rev-vdW-DF2 gives an untwisted (0°) bilayer of SnSe2 atop ZrSe2 with the bottom-to-top stacking sequence AbC BcA (sites lettered from the bottom, anions in capitals, strained to a common lattice) (remark: not checked against measurements) a valence band maximum relative to the vacuum above of -5.916 eV and a conduction band minimum relative to the vacuum above of -5.555 eV.

ωB97M-V//ωB97X-D3(BJ) predicts that the gas-phase dissociation ZnH(hmds)⁻ → Zn(hmds) + H⁻ (hmds: bis(trimethylsilyl)amido) (remark: not checked against measurements; the ion is at best metastable) has a dissociation energy at 0 K of 2.72 eV.

CCSD(T)//ωB97X-D3(BJ) gives the reaction PH2(OH)(g) → PH(OH)(g) + H(g) (remark: not checked against measurements) a bond dissociation energy at 0 K of 3.25 eV.

RPBE gives the bcc Mo(110) / Ir2Si-terminated MnP-type IrSi(101) junction (listed from the bottom up, matched at 15:4 surface cells, strained by up to 2.7%, close-packed rows parallel) (remark: the same calculation in r2SCAN missed its lab check; an idealized interface; a lower structure may exist) a work of adhesion (between the lower Mo and the upper IrSi) of 3.41 J/m².

r²SCAN gives Al at an interstitial site (Al_{i}) in alpha-Ga2O3 a distance from the Al atom to its nearest neighbour, O (charge +3) of 1.89 Å.

r²SCAN+rVV10 gives butanal adsorbed on Ru(0001), with a full layer of H in fcc hollows (coverage 0.99 per nm², intact) (remark: not checked against measurements; at best metastable, as a reacted form is lower in r2SCAN+rVV10) an adsorption energy (negative if bound) of -0.50 eV.

HSE06 (partly with r²SCAN force constants) + T-matrix and Boltzmann transport predicts that Pd on C's site in 4H-SiC (P63mc) (4H polytype, hexagonal (h) C site, charge +2, no free-carrier scattering, 1e20 defects/cm³, averaged over directions) (remark: the same calculation in r2SCAN missed its lab check on dopants that give free carriers; the defect's scattering is probably a little low; from a small supercell, whose images affect the defect strongly) has a lattice thermal conductivity at 300 K (with only the defect's force-constant change) of 196 W/(m K).

r²SCAN+rVV10 gives an unsupported 6-cation-layer ZrO2 (010) slab cleaved from the monoclinic P21/c phase (with 2 HF taken up on each face per 27 Å² cell) (remark: not checked against measurements; sensitive to the arrangement of H; the k-mesh can miss a band edge) an electron affinity (from the bulk band edge, mean of both faces) of 3.46 eV.

binary-encounter-Bethe (BEB) theory on Hartree-Fock orbitals with an ωB97M-V threshold gives gaseous RhOCl2 (name: dichlorooxorhodium) (remark: not checked against measurements; Hartree-Fock's electronic state may differ from DFT's) an electron-impact ionization rate coefficient (Maxwellian electrons, kT = 2 eV) of 1.4e-16 m³/s, an electron-impact ionization rate coefficient (Maxwellian electrons, kT = 3 eV) of 1.5e-15 m³/s, an electron-impact ionization rate coefficient (Maxwellian electrons, kT = 5 eV) of 1.1e-14 m³/s and an electron-impact ionization rate coefficient (Maxwellian electrons, kT = 10 eV) of 6.8e-14 m³/s.

ωB97M-V//r²SCAN+rVV10 predicts that benzene adsorbed on hydroxylated monoclinic HfO2(-111), with 2.3 terminal OH and 2.3 bridging OH per nm² (coverage 0.76 per nm², intact) (remark: not checked against measurements) has an adsorption energy (negative if bound) of -0.77 eV.

rev-vdW-DF2 predicts that VOF3(s) → VOF3(g) (layered structure, space group P21/c, 4 formula units per primitive cell) (remark: this method missed its lab check on differences between like compounds; the volume may be wrong, to judge by measurements; this functional's sublimation energies depend on the pseudopotentials) has a static sublimation energy (no vibrations) of 43.7 kJ/mol and a sublimation enthalpy at 298 K of 39.3 kJ/mol.

LAK on r²SCAN geometries predicts that an O atom (neighbours Zn at 1.94 Å (which has 3 O), In at 2.13 Å (4 O), In at 2.16 Å (5 O), In at 2.37 Å (5 O); 2.38 Å from the defect) at an O vacancy holding one H (charge +1; as H on metal; the missing O was bonded to 3 In and 1 Zn; nearest metals Zn at 1.8 Å, In at 2.2 Å, In at 2.4 Å, In at 2.6 Å and In at 3.2 Å) in a-In–Ga–Zn–O with cation ratio In:Ga:Zn = 2:1:2 (remark: such values missed their lab check; a learned potential made the glass; the sign means little, as η is near 1) has a quadrupole coupling C_Q of ¹⁷O of 1.47 MHz and a field-gradient asymmetry η of 0.77.

r²SCAN-D4//ωB97X-D3(BJ) predicts that the gas-phase dissociative ionization e⁻ + Mo(vinyl)F5 → MoF5 + C2H3⁺ + 2 e⁻ (remark: not checked against measurements) has a thermochemical threshold energy at 0 K of 10.34 eV.

CCSD(T)//ωB97X-D3(BJ) predicts that gaseous CH2ClI (name: chloroiodomethane) (remark: not checked against measurements) has an adiabatic electron affinity (the anion is in loosely held pieces) of 1.16 eV and an anion vertical detachment energy (the anion is in loosely held pieces) of 3.22 eV.

B2GP-PLYP-D3(BJ)//ωB97X-D3(BJ) predicts that the gas-phase dissociative electron attachment e⁻ + Hf(MeCp)Me(OMe) → Hf(MeCp)(OMe) + CH3⁻ (remark: not checked against measurements) has a thermochemical threshold energy at 0 K of 3.15 eV.

transition-state theory on optB88-vdW//r²SCAN+rVV10 predicts that the reaction Ru(tmm)(CO)3 → Ru(tmm)(CO)2* + CO (Ru(tmm)(CO)3 = tricarbonyl(trimethylenemethane)ruthenium) at a full inhibitor layer of butyltrihydroxysilane (bound by Si(nBu)(OH)3 + H* → SiC4H11O2* + H2O; 2.8 per nm²), less one molecule per cell, on amorphous SiO2 with 4.1 OH/nm² (1.45 nm² cell, gas at 10 Pa) (remark: not checked against measurements; one patch of a glass that a learned potential made; the slab has a lower form; with estimated vibrations) has a log10 of the rate constant of the reaction from the adsorbed state in s⁻¹ (250 °C) of -4.1.